Simulation summary

r2SCAN+rVV10 predicts that Pca2₁ ZrO₂ with Si on 3.12% and Ce on 3.12% of the cation sites (fully relaxed (zero stress), one Zr₃₀SiCeO₆₄ SQS realization, single ferroelectric domain, Voigt axes 1 ∥ long lattice vector and 3 ∥ P counted from fluorite) has a clamped-ion contribution to the piezoelectric constant e33 of 0.62 C/m2, an ionic contribution to the piezoelectric coefficient e33 of -2.50 C/m2 and a C33 at fixed internal atomic coordinates of 428 GPa.
r2SCAN+rVV10 predicts that polar Pca2₁ HfO₂ with cation-site Sc and anion-site H fractions of 6.25% and 3.12% respectively (fully relaxed (zero stress), one Hf₃₀Sc₂O₆₂H₂ SQS realization, single ferroelectric domain, Voigt axes 1 ∥ long lattice vector and 3 ∥ P counted from fluorite) has a clamped-ion contribution to the piezoelectric constant e33 of 0.60 C/m2, an ionic contribution to the piezoelectric coefficient e33 of -1.85 C/m2 and a C33 at fixed internal atomic coordinates of 445 GPa.
r2SCAN+rVV10 gives wurtzite GaN co-doped with Ca (8.33% of cation sites) and Nb (4.17% of cation sites) (fully relaxed, single Ga₄₂Ca₄Nb₂N₄₈ SQS, single domain) a clamped-ion contribution to the piezoelectric constant e33 of -0.87 C/m2, an ionic contribution to the piezoelectric coefficient e33 of 1.88 C/m2 and a C33 at fixed internal atomic coordinates of 412 GPa.